Relaxed structures from a DFT study of W substituting for Ru at the coincidence interface of RuAl(110) with Si-terminated 3C-SiC(111)

They can include metastable forms and reference structures, such as a clean host or a free molecule. Learned potentials proposed many of the starting structures, and made any amorphous part.

A periodic cell (Al78C80Ru77Si80W), relaxed in r2SCAN with the first 66 atoms held:
316
Lattice="-8.9482 8.4365 0 -5.9655 -12.6547 0 -0.5415 -0.1772 22.9711" pbc="T T T"
Si -8.289 -10.577 20.204
Si -5.266 -9.76 20.234
Si -10.53 -8.459 20.198
Si -4.512 -6.818 20.2
Si -12.781 -6.377 20.186
Si -9.772 -5.571 20.23
Si -6.78 -4.674 20.187
Si -14.988 -4.277 20.176
Si -3.815 -3.89 20.176
Si -11.979 -3.455 20.225
Si -9.026 -2.583 20.207
Si -6.049 -1.75 20.206
Si -3.044 -0.958 20.249
Si -11.249 -0.465 20.199
Si -8.294 0.38 20.213
Si -5.274 1.254 20.211
Si -10.504 2.497 20.154
Si -7.533 3.328 20.23
Si -9.776 5.386 20.202
Si -7.515 -7.658 20.253
C -7.003 -9.369 20.807
C -9.242 -7.257 20.842
C -3.278 -5.556 20.793
C -11.516 -5.171 20.834
C -8.513 -4.281 20.769
C -5.529 -3.414 20.829
C -2.553 -2.675 20.818
C -10.742 -2.168 20.755
C -12.961 -0.067 20.777
C -10.011 0.809 20.804
C -7.011 1.589 20.839
C -9.258 3.713 20.79
C -6.299 4.602 20.774
C -8.579 6.693 20.828
C -6.235 -6.356 20.936
C -13.73 -3.068 20.883
C -7.768 -1.312 20.882
C -4.812 -0.457 20.858
C -1.851 0.372 20.894
C -4.04 2.533 20.858
Ru -6.372 -0.106 22.499
Ru -6.388 -4.475 22.636
Ru -15.377 -4.432 22.608
Ru -3.488 -0.151 22.619
Ru -9.481 -8.559 22.699
Ru -6.478 -8.618 22.744
Ru -3.326 -4.41 22.695
Ru -9.369 -4.341 22.678
Ru -9.439 -0.077 22.74
Al -11.008 1.851 22.734
Al -10.937 -6.439 22.801
Ru -12.351 -4.352 22.76
Al -4.968 -2.362 22.795
Al -2.024 -2.256 22.817
Al -10.909 -2.214 22.808
Al -7.884 -2.237 22.832
Al -7.847 1.945 22.787
Ru -6.439 4.141 22.818
Al -7.944 6.161 22.79
Al -7.885 -10.7 22.891
Al -7.975 -6.51 22.857
Al -4.991 -6.472 22.894
Al -13.923 -2.303 22.874
Ru -12.575 -0.149 22.872
Al -4.851 2.02 22.853
Ru -9.382 3.953 22.886
Al -7.362 -4.178 1.833
Al -4.385 -4.195 1.84
Ru -5.879 -2.077 1.834
Al -7.392 0.037 1.825
Al -4.407 0.026 1.844
Ru -5.878 2.133 1.85
Ru -8.902 2.194 1.818
Ru -8.877 6.33 1.833
Ru -5.896 -10.539 1.908
Al -10.312 -8.409 1.909
Al -7.409 -8.406 1.867
Ru -11.85 -6.301 1.895
Ru -8.892 -6.266 1.889
Ru -5.913 -6.297 1.93
Al -13.332 -4.197 1.869
Al -10.395 -4.165 1.907
Ru -11.862 -2.05 1.887
Ru -8.867 -2.08 1.861
Ru -2.928 -2.058 1.866
Al -10.327 0.03 1.905
Al -1.398 0.008 1.879
Ru -11.861 2.117 1.906
Ru -2.89 2.105 1.905
Al -4.472 -8.41 1.987
Al -10.453 4.268 1.96
Al -7.347 4.256 1.994
Ru -14.784 -4.202 3.934
Ru -5.945 0.035 3.891
Al -7.367 -10.536 4.036
Ru -8.854 -8.431 4.01
Ru -5.918 -8.415 4.024
Al -10.363 -6.301 4.009
Al -7.386 -6.29 4.016
Al -4.398 -6.296 4.04
Ru -11.863 -4.19 3.994
Ru -8.87 -4.178 3.963
Ru -5.874 -4.178 3.965
Ru -2.935 -4.162 4.026
Al -13.331 -2.061 4.025
Al -10.37 -2.065 4
Al -7.378 -2.082 3.991
Al -4.395 -2.064 4
Al -1.415 -2.075 4.012
Ru -11.846 0.05 4.013
Ru -2.894 0.023 3.987
Ru -8.867 0.05 3.974
Al -4.396 2.128 4.002
Al -10.36 2.156 4.019
Al -7.414 2.163 3.985
Ru -5.864 4.239 3.995
Ru -8.902 4.256 4.004
Al -7.388 6.333 4.002
Al -4.558 0.025 5.867
Al -1.237 0.021 5.939
Al -7.383 -4.175 6.05
Ru -5.858 -10.503 6.146
Al -10.361 -8.401 6.082
Al -7.363 -8.408 6.116
Al -4.383 -8.383 6.113
Ru -11.865 -6.28 6.102
Ru -8.857 -6.288 6.099
Ru -5.888 -6.288 6.146
Al -13.351 -4.183 6.108
Al -10.358 -4.172 6.06
Al -4.381 -4.171 6.128
Ru -11.85 -2.057 6.148
Ru -8.88 -2.056 6.096
Ru -5.869 -2.093 6.113
Al -7.375 0.039 6.083
Al -10.36 0.054 6.106
Ru -5.905 2.148 6.092
Al -10.385 4.279 6.135
Al -7.387 4.252 6.064
Ru -11.844 2.173 6.153
Ru -8.882 2.165 6.152
Ru -8.87 6.338 6.158
Ru -2.891 -1.904 6.318
Ru -2.899 1.956 6.277
W -2.955 0.125 7.991
Ru -8.879 -4.175 8.14
Al -7.379 -2.069 8.129
Al -7.216 -10.382 8.23
Ru -8.861 -8.412 8.162
Al -10.339 -6.284 8.156
Ru -14.957 -4.22 8.25
Ru -11.847 -4.176 8.177
Ru -5.929 -4.248 8.197
Al -10.364 -2.035 8.245
Ru -5.66 0.012 8.178
Ru -8.837 0.062 8.201
Al -7.351 2.14 8.25
Al -4.564 2.317 8.181
Ru -8.844 4.258 8.246
Ru -5.942 4.334 8.175
Ru -5.85 -8.317 8.26
Al -7.421 -6.309 8.273
Al -4.375 -6.269 8.291
Ru -2.886 -4.181 8.3
Al -4.415 -2.213 8.317
Al -13.306 -2.055 8.288
Ru -11.852 0.098 8.254
Al -10.341 2.151 8.322
Al -7.405 6.417 8.293
Al -1.368 -2.151 8.424
Al -10.367 -8.451 10.132
Al -7.418 -8.477 10.194
Al -7.502 -4.21 10.185
Al -4.532 -4.224 10.184
Al -13.253 -4.115 10.182
Al -10.296 -4.074 10.198
Al -10.369 0.074 10.239
Al -7.252 0.058 10.171
Ru -2.887 2.003 10.151
Al -7.346 4.28 10.226
Al -4.399 -8.433 10.299
Ru -5.98 -2.099 10.27
Ru -8.798 -2.043 10.307
Al -1.474 -0.016 10.319
Al -10.229 4.178 10.25
Ru -5.869 -10.54 10.377
Ru -11.795 -6.296 10.361
Ru -9.037 -6.3 10.37
Al -4.435 -0.101 10.401
Ru -5.781 2.122 10.384
Ru -11.797 -2.053 10.459
Ru -8.766 2.069 10.539
Ru -11.954 2.218 10.647
Ru -6.061 -6.287 10.819
Ru -8.812 6.529 10.783
Ru -2.883 -2.376 10.914
Si -8.35 -10.567 12.534
Si -10.41 2.391 12.54
Si -5.379 -9.775 12.591
Si -7.619 -7.587 12.646
Si -4.52 -6.837 12.615
Si -12.747 -6.396 12.563
Si -9.758 -5.527 12.578
Si -15.014 -4.206 12.637
Si -12.008 -3.306 12.616
Si -9.054 -2.548 12.63
Si -6.083 -1.672 12.589
Si -11.33 -0.594 12.638
Si -5.381 1.32 12.644
Si -7.616 3.233 12.622
Si -10.597 -8.503 12.679
Si -6.796 -4.639 12.681
Si -3.864 -3.804 12.675
Si -3.125 -0.808 12.732
Si -8.348 0.469 12.656
Si -9.824 5.417 12.677
C -6.303 -6.367 13.202
C -3.29 -5.527 13.151
C -11.522 -5.072 13.194
C -2.597 -2.544 13.245
C -8.538 6.707 13.18
C -7.106 -9.299 13.254
C -9.338 -7.22 13.303
C -8.535 -4.251 13.285
C -5.567 -3.384 13.303
C -13.762 -2.996 13.31
C -7.805 -1.26 13.273
C -4.852 -0.401 13.295
C -13.055 -0.085 13.277
C -1.838 0.411 13.279
C -10.09 0.729 13.314
C -4.079 2.499 13.336
C -9.327 3.744 13.303
C -6.368 4.568 13.268
C -10.743 -2.181 13.408
C -7.082 1.635 13.401
Si -3.307 -5.551 15.115
Si -11.528 -5.1 15.124
Si -8.549 6.696 15.14
Si -7.08 -9.31 15.153
Si -9.305 -7.217 15.186
Si -6.298 -6.379 15.153
Si -8.543 -4.255 15.17
Si -5.57 -3.403 15.177
Si -13.77 -2.994 15.178
Si -2.604 -2.561 15.176
Si -10.77 -2.164 15.233
Si -7.806 -1.286 15.171
Si -4.835 -0.427 15.184
Si -13.034 -0.067 15.162
Si -1.839 0.401 15.172
Si -10.054 0.767 15.182
Si -7.065 1.648 15.231
Si -4.071 2.499 15.2
Si -9.311 3.742 15.174
Si -6.331 4.585 15.16
C -5.046 -5.118 15.74
C -6.559 -11.001 15.792
C -8.789 -8.895 15.828
C -5.814 -8.066 15.784
C -11.046 -6.792 15.776
C -8.031 -5.957 15.779
C -13.273 -4.701 15.763
C -10.276 -3.868 15.819
C -7.295 -2.99 15.797
C -4.322 -2.135 15.791
C -12.52 -1.746 15.815
C -1.337 -1.313 15.764
C -9.526 -0.898 15.834
C -6.554 -0.043 15.838
C -3.565 0.801 15.821
C -11.789 1.208 15.774
C -8.815 2.054 15.809
C -5.81 2.913 15.822
C -11.05 4.173 15.759
C -8.063 5.01 15.779
Si -6.552 -11.001 17.682
Si -8.783 -8.891 17.71
Si -5.799 -8.071 17.693
Si -11.035 -6.796 17.675
Si -8.029 -5.962 17.687
Si -5.048 -5.123 17.654
Si -13.264 -4.695 17.666
Si -10.274 -3.86 17.705
Si -7.292 -2.996 17.684
Si -4.315 -2.153 17.689
Si -12.509 -1.742 17.697
Si -1.334 -1.323 17.682
Si -9.525 -0.891 17.699
Si -6.548 -0.038 17.712
Si -3.563 0.801 17.706
Si -11.774 1.205 17.668
Si -8.791 2.053 17.688
Si -5.801 2.919 17.695
Si -11.038 4.164 17.664
Si -8.05 5.001 17.68
C -8.28 -10.596 18.323
C -5.291 -9.771 18.32
C -10.52 -8.475 18.303
C -7.515 -7.636 18.339
C -4.555 -6.803 18.3
C -12.779 -6.382 18.294
C -9.771 -5.555 18.321
C -6.774 -4.699 18.288
C -15.008 -4.267 18.29
C -3.819 -3.851 18.278
C -12.019 -3.446 18.313
C -9.012 -2.586 18.316
C -6.041 -1.735 18.323
C -3.067 -0.901 18.337
C -11.258 -0.476 18.294
C -8.28 0.367 18.326
C -5.289 1.228 18.328
C -10.529 2.471 18.275
C -7.537 3.307 18.314
C -9.784 5.42 18.291

A periodic cell (Al78C80Ru77Si80W), relaxed in r2SCAN with the first 66 atoms held:
316
Lattice="-8.9482 8.4365 0 -5.9655 -12.6547 0 -0.5415 -0.1772 22.9711" pbc="T T T"
Si -8.289 -10.577 20.204
Si -5.266 -9.76 20.234
Si -10.53 -8.459 20.198
Si -4.512 -6.818 20.2
Si -12.781 -6.377 20.186
Si -9.772 -5.571 20.23
Si -6.78 -4.674 20.187
Si -14.988 -4.277 20.176
Si -3.815 -3.89 20.176
Si -11.979 -3.455 20.225
Si -9.026 -2.583 20.207
Si -6.049 -1.75 20.206
Si -3.044 -0.958 20.249
Si -11.249 -0.465 20.199
Si -8.294 0.38 20.213
Si -5.274 1.254 20.211
Si -10.504 2.497 20.154
Si -7.533 3.328 20.23
Si -9.776 5.386 20.202
Si -7.515 -7.658 20.253
C -7.003 -9.369 20.807
C -9.242 -7.257 20.842
C -3.278 -5.556 20.793
C -11.516 -5.171 20.834
C -8.513 -4.281 20.769
C -5.529 -3.414 20.829
C -2.553 -2.675 20.818
C -10.742 -2.168 20.755
C -12.961 -0.067 20.777
C -10.011 0.809 20.804
C -7.011 1.589 20.839
C -9.258 3.713 20.79
C -6.299 4.602 20.774
C -8.579 6.693 20.828
C -6.235 -6.356 20.936
C -13.73 -3.068 20.883
C -7.768 -1.312 20.882
C -4.812 -0.457 20.858
C -1.851 0.372 20.894
C -4.04 2.533 20.858
Ru -6.372 -0.106 22.499
Ru -6.388 -4.475 22.636
Ru -15.377 -4.432 22.608
Ru -3.488 -0.151 22.619
Ru -9.481 -8.559 22.699
Ru -6.478 -8.618 22.744
Ru -3.326 -4.41 22.695
Ru -9.369 -4.341 22.678
Ru -9.439 -0.077 22.74
Al -11.008 1.851 22.734
Al -10.937 -6.439 22.801
Ru -12.351 -4.352 22.76
Al -4.968 -2.362 22.795
Al -2.024 -2.256 22.817
Al -10.909 -2.214 22.808
Al -7.884 -2.237 22.832
Al -7.847 1.945 22.787
Ru -6.439 4.141 22.818
Al -7.944 6.161 22.79
Al -7.885 -10.7 22.891
Al -7.975 -6.51 22.857
Al -4.991 -6.472 22.894
Al -13.923 -2.303 22.874
Ru -12.575 -0.149 22.872
Al -4.851 2.02 22.853
Ru -9.382 3.953 22.886
Al -7.375 -4.202 1.832
Al -4.398 -4.221 1.837
Ru -5.885 -2.106 1.839
Ru -8.904 2.157 1.823
Ru -8.89 6.301 1.834
Ru -5.912 -10.567 1.91
Al -10.326 -8.433 1.908
Al -7.418 -8.428 1.864
Ru -11.862 -6.326 1.895
Ru -8.902 -6.292 1.892
Ru -5.924 -6.322 1.93
Al -13.365 -4.22 1.897
Al -10.405 -4.189 1.91
Ru -11.875 -2.077 1.888
Ru -8.873 -2.106 1.859
Ru -2.94 -2.084 1.863
Al -10.333 0 1.905
Al -7.38 0.009 1.863
Al -4.426 0.001 1.852
Al -1.405 -0.017 1.889
Ru -11.876 2.082 1.901
Ru -5.881 2.105 1.856
Ru -2.899 2.078 1.907
Al -10.461 4.231 1.949
Al -4.49 -8.442 1.987
Al -7.354 4.223 1.988
Al -7.388 -10.584 4.048
Ru -8.871 -8.464 3.992
Ru -5.942 -8.463 4.031
Al -4.427 -6.353 4.043
Al -10.376 -6.346 4.012
Al -7.409 -6.338 4.015
Ru -14.857 -4.249 3.994
Ru -11.886 -4.24 3.992
Ru -8.883 -4.225 3.973
Ru -5.902 -4.227 3.967
Ru -2.962 -4.237 4.002
Al -13.374 -2.125 4.023
Al -10.387 -2.118 3.998
Al -7.396 -2.119 3.989
Al -4.411 -2.119 4.005
Al -1.446 -2.13 3.994
Ru -11.876 -0.01 4.011
Ru -8.888 -0.006 3.979
Ru -5.907 -0.021 3.963
Ru -2.925 -0.025 3.992
Al -10.39 2.095 4
Al -7.421 2.095 3.974
Al -4.409 2.083 4.011
Ru -8.917 4.2 3.991
Ru -5.887 4.191 4
Al -7.414 6.299 3.987
Al -10.36 -8.485 6.085
Al -7.418 -8.5 6.136
Al -4.421 -8.464 6.109
Ru -11.896 -6.372 6.086
Ru -8.869 -6.369 6.117
Al -13.376 -4.258 6.097
Al -10.389 -4.261 6.054
Al -4.436 -4.264 6.12
Al -7.404 -4.248 6.069
Ru -5.905 -2.159 6.108
Ru -11.893 -2.141 6.13
Ru -8.91 -2.149 6.101
Al -10.402 -0.036 6.099
Al -7.412 -0.041 6.077
Al -4.419 -0.048 6.082
Al -1.442 -0.041 6.113
Ru -11.882 2.091 6.147
Ru -8.928 2.077 6.117
Ru -5.933 2.065 6.084
Ru -2.928 2.053 6.14
Al -10.405 4.183 6.103
Al -7.434 4.172 6.052
Ru -8.913 6.287 6.122
Ru -5.896 -10.584 6.168
Ru -5.937 -6.378 6.16
Ru -2.923 -2.154 6.154
Al -10.373 -6.419 8.132
Ru -5.967 4.169 8.122
Al -7.38 -10.628 8.248
Ru -8.904 -8.497 8.247
Ru -5.906 -8.458 8.246
Ru -14.854 -4.306 8.221
Ru -11.85 -4.305 8.174
Ru -8.93 -4.309 8.168
Ru -5.966 -4.333 8.219
Al -7.419 -2.185 8.159
Al -10.444 -2.141 8.193
Ru -5.911 -0.095 8.167
Ru -11.905 0.011 8.244
Ru -8.917 -0.045 8.189
Al -7.438 2.04 8.174
Al -4.484 2.009 8.151
Ru -8.904 4.19 8.209
Al -7.425 6.279 8.233
Al -7.457 -6.418 8.339
Al -4.432 -6.364 8.292
Ru -2.928 -4.256 8.263
Al -13.335 -2.165 8.289
Al -4.424 -2.205 8.252
Al -1.433 -2.165 8.329
Ru -2.951 -0.108 8.252
Al -10.387 2.074 8.298
Al -4.605 3.864 10.084
Al -7.326 -8.666 10.236
Al -7.562 -4.273 10.2
Al -4.498 -4.285 10.161
Al -13.226 -4.25 10.196
Al -10.366 -4.227 10.23
Ru -8.938 -2.167 10.246
Al -7.403 -0.152 10.199
Al -1.46 -0.059 10.238
Al -10.413 0.006 10.226
Al -10.288 4.148 10.214
Al -7.414 4.185 10.172
Al -4.443 -8.527 10.282
Ru -11.756 -6.456 10.309
Ru -5.978 -2.208 10.299
Al -4.478 -0.161 10.28
Ru -5.957 1.911 10.337
Ru -2.939 2.005 10.302
Ru -5.863 -10.696 10.413
Ru -11.809 -2.144 10.459
Ru -8.815 2.004 10.504
Ru -11.982 2.11 10.613
Ru -8.822 6.373 10.656
W -9.247 -6.749 10.77
Ru -6.131 -6.313 10.818
Ru -2.898 -2.32 10.834
Si -12.704 -6.311 12.533
Si -10.39 2.427 12.522
Si -8.295 -10.522 12.585
Si -5.354 -9.772 12.599
Si -10.543 -8.39 12.63
Si -4.485 -6.807 12.594
Si -14.986 -4.104 12.599
Si -3.84 -3.752 12.646
Si -9.019 -2.471 12.612
Si -6.051 -1.621 12.589
Si -5.338 1.36 12.603
Si -7.563 3.3 12.618
Si -9.778 5.462 12.637
Si -7.503 -7.585 12.658
Si -9.797 -5.328 12.713
Si -6.774 -4.595 12.676
Si -12.003 -3.252 12.652
Si -3.097 -0.75 12.682
Si -11.304 -0.54 12.653
Si -8.318 0.527 12.652
C -3.259 -5.481 13.125
C -8.51 6.782 13.137
C -9.268 -7.094 13.181
C -6.247 -6.318 13.215
C -2.562 -2.495 13.197
C -6.316 4.642 13.243
C -7.062 -9.268 13.297
C -11.536 -4.993 13.285
C -8.494 -4.158 13.321
C -5.54 -3.34 13.296
C -7.77 -1.199 13.271
C -4.817 -0.35 13.283
C -13.035 -0.053 13.273
C -1.811 0.451 13.288
C -10.062 0.775 13.318
C -4.056 2.585 13.291
C -9.289 3.785 13.277
C -13.734 -2.949 13.364
C -10.715 -2.129 13.411
C -7.043 1.696 13.383
Si -9.273 -7.15 15.149
Si -3.287 -5.516 15.101
Si -2.582 -2.525 15.148
Si -6.303 4.629 15.14
Si -8.529 6.74 15.115
Si -7.05 -9.278 15.175
Si -6.269 -6.343 15.155
Si -11.526 -5.042 15.169
Si -8.515 -4.196 15.195
Si -5.546 -3.365 15.173
Si -13.752 -2.958 15.208
Si -10.748 -2.122 15.239
Si -7.779 -1.24 15.168
Si -4.812 -0.388 15.169
Si -13.015 -0.037 15.162
Si -1.819 0.433 15.172
Si -10.031 0.805 15.183
Si -7.038 1.69 15.218
Si -4.059 2.551 15.175
Si -9.285 3.777 15.152
C -5.023 -5.081 15.738
C -11.027 4.207 15.739
C -6.546 -10.97 15.81
C -8.775 -8.839 15.794
C -5.791 -8.031 15.794
C -11.014 -6.752 15.754
C -8.008 -5.915 15.768
C -13.268 -4.666 15.792
C -10.254 -3.823 15.839
C -7.266 -2.943 15.806
C -4.297 -2.099 15.778
C -12.499 -1.71 15.829
C -1.319 -1.284 15.754
C -9.501 -0.86 15.836
C -6.529 -0.001 15.832
C -3.549 0.849 15.805
C -11.771 1.241 15.767
C -8.79 2.09 15.801
C -5.789 2.957 15.812
C -8.039 5.048 15.758
Si -6.544 -10.982 17.691
Si -8.775 -8.861 17.698
Si -5.785 -8.05 17.698
Si -11.017 -6.777 17.668
Si -8.018 -5.941 17.686
Si -5.034 -5.101 17.653
Si -13.26 -4.676 17.68
Si -10.261 -3.833 17.717
Si -7.275 -2.969 17.69
Si -4.3 -2.131 17.681
Si -12.496 -1.719 17.705
Si -1.323 -1.306 17.675
Si -9.51 -0.867 17.7
Si -6.534 -0.014 17.708
Si -3.554 0.828 17.696
Si -11.762 1.226 17.665
Si -8.776 2.075 17.682
Si -5.789 2.943 17.689
Si -11.024 4.185 17.653
Si -8.037 5.023 17.667
C -8.275 -10.57 18.316
C -5.281 -9.753 18.324
C -10.509 -8.455 18.299
C -7.506 -7.617 18.335
C -4.543 -6.784 18.301
C -12.765 -6.366 18.289
C -9.76 -5.536 18.319
C -6.763 -4.68 18.285
C -15.005 -4.251 18.297
C -3.806 -3.832 18.274
C -12.011 -3.428 18.319
C -8.998 -2.564 18.321
C -6.026 -1.713 18.322
C -3.057 -0.879 18.33
C -11.246 -0.455 18.295
C -8.267 0.387 18.324
C -5.278 1.251 18.324
C -10.518 2.49 18.269
C -7.525 3.327 18.308
C -9.772 5.437 18.285
